DFT results

ωB97M-V with measured sublimation enthalpies and rev-vdW-DF2's formation energy of the solid predicts that the reaction Pt(CH3)2(cod)(g) + 1/2 Si2Cl6(g) → PtSi(s) + CH2CHCCH(g) + 1/2 C2H4(g) + 3/2 C2H2(g) + 2 CH3(g) + 3 HCl(g) (cod: 1,5-cyclooctadiene) (remark: this method missed its lab check) has a ΔH_298K for the reaction of 9.32 eV.
PBEsol ΔSCF on r2SCAN geometries predicts that an interstitial H atom neighboring a vacancy on the Si sublattice in quartz (silicon(IV) oxide) in #154 (charge -3, atom: O with 1 H at 1.06 Å and 1 Si at 1.58 Å, 1.1 Å from the defect) (remark: such values missed their lab check; an unsure alignment) has an O 1s core-level shift relative to the perfect crystal of -3.63 eV.
ωB97M-V//ωB97X-D3(BJ) gives the reaction AsFBr₂(g) → AsFBr(g) + Br(g) (remark: not checked against measurements) a 0 K bond dissociation energy of 2.60 eV.
ωB97M-V/C-PCM//B3LYP-D4 gives the aqueous cleavage of the Zn-O bond of Zn(OH)(H2O)2-OGa(OH)2(H2O) (a cluster model of an oxide of In, Ga, Zn or Sn, such as IGZO or ITO) by HF with H3O⁺ (3 further explicit waters, etchant at 1 mol/L, its parts already together, a path on which the metal first binds the new group) (remark: this method missed its lab check; the metal has fewer neighbors than in many solids, so may react far more easily than its film; the metal may hold too few waters; ωB97M-V's barriers on metals are below measured ones; forms with a further bridge, which can be much lower, were left out) an activation free energy at 25 °C (largest rise from the reactants or any earlier minimum) of 29.1 kJ/mol and a log10 of the per-bond transition state theory rate in s⁻¹ at 25 °C with 1 M preformed etchant complex of 7.7.
LAK on r2SCAN geometries gives an O atom (bonded to 2 In and 1 Ga at 1.85 to 2.14 Å) (the lower in coupling of 2 such) in am-InGaZnO₄ (defect-free, melt-quenched sample 4) (remark: such values missed their lab check; a learned potential made the glass) a ¹⁷O quadrupolar coupling constant C_Q of -3.48 MHz.
ωB97M-V without VV10//ωB97X-D3(BJ) predicts that gaseous TaCl4I (name: tetrachloroiodotantalum) has a molecular dipole moment of 0.47 D.
r2SCAN ΔSCF gives a Zn atom (neighbours O at 1.98, 1.98 and 2.02 Å; H at 1.61 Å; nearest metal Zn at 2.94 Å; 1.61 Å from the defect) at an O vacancy holding one H (charge -1; as H on metal; the missing O was bonded to 1 In, 1 Ga and 2 Zn; nearest metals Zn at 2.1 Å, In at 2.3 Å, Zn at 2.3 Å, Ga at 2.5 Å and Ga at 3.4 Å) in amorphous In-Ga-Zn oxide (In:Ga:Zn = 1:1:2) (remark: not checked against measurements; a learned potential made the glass; metals trap two of the electrons, and in HSE06 such forms are almost never as stable as charge +1; includes a lasting rearrangement of the glass; without the cell's charged background, about 0.2 eV higher per unit of positive charge) an EB(Zn 2p) − ⟨EB(Zn 2p, defect-free film)⟩ of 0.44 eV.
ωB97M-V//ωB97X-D3(BJ) gives the gas-phase dissociative ionization e⁻ + Cu(PF3) → Cu + PF3⁺ + 2 e⁻ (remark: not checked against measurements) a thermodynamic energy threshold E_thr at 0 K of 11.65 eV.
HSE gives an interstitial Al atom in c-boron nitride (q = +3) a minimum aluminum–nitrogen separation r_min of 1.73 angstrom, an Al–N stretching force constant for the nearest N atom of 25.3 eV/Å², an interatomic distance r between Al and its 2nd–4th closest N atoms of 1.75 angstrom and a k_stretch(Al–N) for the 2nd–4th closest N atoms to Al of 22.5 eV/Å².
r2SCAN + SOC + a Boltzmann size-effect model gives cubic Zr₃Al in #221 (grain-boundary-free, perfectly rough surfaces (p = 0), orientationally averaged) (remark: not checked against measurements; its bulk resistivity comes from a calculation that missed its lab check) an electrical resistivity at T = 295 K for a square cross-section interconnect line with 5 nm width of 63.9 uOhm cm, an electrical resistivity at T = 295 K for a square cross-section interconnect line with 10 nm width of 49.3 uOhm cm, an electrical resistivity at T = 295 K for a square cross-section interconnect line with 20 nm width of 42.3 uOhm cm and an electrical resistivity at T = 295 K for a square cross-section interconnect line with 50 nm width of 38.5 uOhm cm.
r2SCAN+rVV10 predicts that wurtzite-type Al₀.₆₇Sc₀.₃₃N doped with beryllium on 4.17% of the cation sites and oxygen on 4.17% of the anion sites (cell and ions relaxed to zero stress, single Al₃₀Sc₁₆Be₂N₄₆O₂ SQS cell) has an effective coordination number around N of 3.7, an average bond length lav of N of 1.931 angstrom, an effective coordination number around O of 3.1 and an average bond length lav of O of 1.926 angstrom.
rev-vdW-DF2 gives SiI2N(CH3)2 adsorbed on Si-terminated Mo3Si(110) (remark: some starts fell apart, so it may be short-lived) a shortest Si–Mo bond length between adsorbate and surface of 2.46 angstrom, a shortest I–Mo bond length between adsorbate and surface of 2.95 angstrom, a longest C-N bond length in the adsorbate of 1.46 angstrom, a d(N–Si) in the adsorbate of 1.71 angstrom and a d(Si–I) in the adsorbate of 2.75 angstrom.
LAK on r2SCAN geometries predicts that an O atom (neighbours Ga at 1.82 Å (which has 4 O), In at 2.11 Å (6 O), In at 2.14 Å (5 O); 3.94 Å from the defect) at interstitial H (charge -1; as H on metal; nearest metals In at 1.8 Å, Ga at 2.3 Å, Ga at 2.9 Å, In at 3.0 Å and Ga at 3.2 Å) in amorphous indium gallium oxide with an atomic In:Ga ratio of 1:1 (remark: such values missed their lab check; a learned potential made the glass; usually not the lowest form at this charge) has a ¹⁷O quadrupolar coupling constant C_Q of 4.01 MHz and a quadrupolar asymmetry parameter ηQ of 0.04.
r²SCAN predicts that Ge (Fd-3m) doped with 1.85 at.% substitutional In (8.1×10²⁰ cm⁻³) (non-SOC calculation, ordered array of neutral impurities, host at its undoped r2SCAN lattice constants, conduction band edge defined at L) (remark: not checked against measurements) has a conduction band energy at the Γ point with respect to the CBM in the pristine host of -0.062 eV, a Δ(EΓ − Ec) of the Γ conduction valley on doping of 0.002 eV, a position of the conduction band's Δ minimum (k = 0.81 ΓX) with respect to Ec before doping of 0.346 eV and a dopant-induced change in the offset from the band edge of the conduction valley at 0.81 of the Γ–X line of -0.015 eV.
r2SCAN on r2SCAN+rVV10 geometries predicts that a surface Ti atom (bonded to 4 O, and to F of the adsorbate; 0.8 Å below the adsorbate-free surface's top heavy atom) beside reacted MoF6 (split into F5Mo (on O and Ti) and F (on Ti)) on clean (101) face of TiO₂ in the anatase structure (coverage = 0.86/nm2) (remark: other products may be lower; less sure, as electrons probably drifted into a level that the hole pulls down) has a Bader charge of Ti with the core hole (hole charge included) of 2.13 e.
LDA predicts that MgO:Be (rock salt, 4 Be_Mg in 16 f.u.) ((111) epilayer with -1% biaxial strain, single SQS realization, P1 symmetry, pseudocubic lattice constants a ≤ b ≤ c) (remark: the same calculation in r2SCAN+rVV10 missed its lab check; for one orientation of the dopants; r2SCAN+rVV10 missed a lab check of how strain shifts anatase's soft mode) has a soft-mode frequency (E ∥ a) of 374 cm⁻¹, a soft phonon frequency for polarization along b of 390 cm⁻¹, a soft-mode wavenumber along c of 402 cm⁻¹, a fractional soft-mode contribution to ε_ion along a of 0.07, a soft-mode fraction of the ionic dielectric constant along b of 0.08 and a relative contribution of the soft mode to the lattice dielectric constant along c of 0.13.
transition-state theory on rev-vdW-DF2//r2SCAN+rVV10 gives MoO2Br2 adsorbed on β-Si₃N₄(0001) with 6.0 × 10¹⁴ cm⁻² OH and 6.0 × 10¹⁴ cm⁻² NH (surface cell area 1.50 nm², p = 10 Pa) (remark: not checked against measurements; the slab has a lower form) a log10 of the fractional coverage of physisorbed or chemisorbed intact molecules in equilibrium with the gas at 250 °C, not counting reactions of -8.5.
r2SCAN-D4/SMD//B3LYP-D4 with no outer waters predicts that the aqueous conversion of [CrOF4(H2O)] (distorted octahedral, singlet) to [CrOF4] (square pyramidal, singlet) (balanced with H2O(l)) (remark: not checked against measurements) has a Gibbs energy change under standard-state conditions at 25 °C of 10.6 kJ/mol.
PBEsol ΔSCF on r2SCAN+rVV10 geometries predicts that a Hf atom (in Cl2HHfO; bonded to O and 2 Cl, and to 3 O of the surface) of the adsorbed product of the step O-HfCl3* + H2O → O-HfCl2(OH)* + HCl (earlier: HfCl4 binds at O-H and loses Cl as HCl) on amorphous Ta2O5 with 4.7 OH per nm² (coverage 0.79 per nm²) (remark: not checked against measurements; one small patch, and a learned potential made the glass; the surface is metastable, as it has a lower form; the product may have lower forms; less sure for a transition metal in a compound) has a Hf 4f7/2 CLS relative to Hf coordinated to 4 Cl in an isolated HfCl₄ molecule of -2.60 eV.
PBEsol ΔSCF on HSE06 geometries gives a Si atom (bonded to 3 N at 1.73 to 1.76 Å and 1 Si at 2.62 Å; 1.6 Å from the defect's centre; 4.0 Å into the amorphous Si3N4 from the interface at the metal face (0001) of Al0.25Ga0.75N) at an N vacancy (charge +1; 3.4 Å into the amorphous Si3N4 from the interface at the metal face (0001) of Al0.25Ga0.75N) in a stack of Al₀.₂₅Ga₀.₇₅N capped with Si₃N₄ on its polar surfaces (remark: atoms' shifts narrowly missed their lab check; one small model of the interface; the frozen core made Si's shifts 12% too large in test molecules) a Si 2p core-level shift relative to the same atom in the defect-free structure of 0.15 eV, an initial-state Si 2p binding energy shift relative to the same atom in the defect-free structure of 0.62 eV and a final-state (screening) contribution to the Si 2p binding energy shift relative to the same atom in the defect-free structure of -0.47 eV.
r2SCAN-D4//ωB97X-D3(BJ) predicts that the gas-phase dissociative ionization e⁻ + CH2NHMe → CH3NHCH⁺ + H + 2 e⁻ (parent molecule: methylaminomethyl radical) (remark: not checked against measurements) has a thermodynamic energy threshold E_thr at 0 K of 10.78 eV.
transition-state theory on optB88-vdW//r2SCAN+rVV10 (no better than guessing on published processes) gives the initial uptake of SiHCl3 with no inhibitor on Si0.5Ge0.5(100)-(2×1), with one H on each dimer atom versus amorphous SiO2 with 4.1 OH per nm² (precursor pressure at the surface 10 Pa) (remark: r2SCAN+rVV10 missed its lab check on sticking probabilities; first steps on ideal surfaces, not a film's selectivity; one patch of a glass that a learned potential made; the limits are for a further step that takes 1 s or no time; the slab has a lower form; this approach missed its lab check on selectivity; uptake on H-terminated SiGe may be too high) a lower-bound Δlog₁₀(uptake rate) at 400 °C (H-terminated SiGe minus SiO₂) of -6.1, a lower-bound Δlog₁₀(uptake rate) at 500 °C (H-terminated SiGe minus SiO₂) of -5.0, a lower-bound Δlog₁₀(uptake rate) at 600 °C (H-terminated SiGe minus SiO₂) of -4.2, an upper limit at 400 °C of the common logarithm of the rate of uptake on SiGe with H termination normalised to that on SiO₂ of -3.5, an upper limit at 500 °C of the common logarithm of the rate of uptake on SiGe with H termination normalised to that on SiO₂ of -2.7 and an upper limit at 600 °C of the common logarithm of the rate of uptake on SiGe with H termination normalised to that on SiO₂ of -2.2.
r2SCAN+rVV10//rev-vdW-DF2 gives SiH2F2 adsorbed on Mo(321) (remark: the same calculation in rev-vdW-DF2 missed its lab check on binding energies; some starts fell apart, so it may be short-lived) a ΔG_ads (harmonic approximation, 200 °C, 10 Pa) of -1.17 eV, a ΔG_ads (harmonic approximation, 300 °C, 10 Pa) of -0.92 eV and a ΔG_ads (harmonic approximation, 400 °C, 10 Pa) of -0.68 eV.
optB88-vdW//rev-vdW-DF2 predicts that NH3 adsorbed on Ru(0001) precovered with 1.3 dmbd per nm² (1.59 nm² cell, dmbd: 2,3-dimethylbutadiene) (remark: the same calculation in rev-vdW-DF2 missed its lab check on clean surfaces; the clean surface's cell may differ in width) has a change in adsorption energy relative to the clean surface (positive = weaker binding) of 0.26 eV.